cation–anion co-doped tetragonal HfO2 (P42/nmc) with Al on 3.12% of cation sites and H on 1.56% of anion sites, fully relaxed Hf31AlO63H supercell, one special quasi-random structure by r2SCAN+rVV10 (remark: not checked against measurements; the tetragonal cell is distorted, and is tetragonal only on average) => shortest edge length of the pseudo-cubic unit cell 5.041 Å, intermediate edge length of the pseudocubic cell 5.064 Å, longest pseudocubic lattice parameter 5.196 Å
Sn-doped t-ZrO2 (P42/nmc, 6.25% Sn on cation sites), in-plane lattice fixed to the polar phase's (111) plane at +2% biaxial strain, most stable orientation of this phase, one Zr30Sn2O64 special quasirandom structure by r2SCAN meta-GGA (remark: not checked against measurements; the tetragonal cell is distorted, and is tetragonal only on average) => shortest edge length of the pseudo-cubic unit cell 5.123 Å, intermediate edge length of the pseudocubic cell 5.124 Å, longest pseudocubic lattice parameter 5.282 Å
HfO2 in the antipolar Pbca structure, dual-substituted on the cation sublattice with 3.12% Mg and 6.25% Ta, fully relaxed Hf29Ta2MgO64 supercell, one special quasi-random structure by DFT-LDA (remark: not checked against measurements) => shortest edge length of the pseudo-cubic unit cell 4.937 Å, intermediate edge length of the pseudocubic cell 4.993 Å, longest pseudocubic lattice parameter 5.166 Å
tetragonal (P42/nmc) Hf0.5Zr0.5O2 with Sc on 6.25% of the cation sites and Cl on 3.12% of the anion sites, stress-free, one quasi-random Hf15Zr15Sc2O62Cl2 cell by DFT (PBEsol) (remark: not checked against measurements; the tetragonal cell is distorted, and is tetragonal only on average) => shortest edge length of the pseudo-cubic unit cell 5.104 Å, intermediate edge length of the pseudocubic cell 5.122 Å, longest pseudocubic lattice parameter 5.214 Å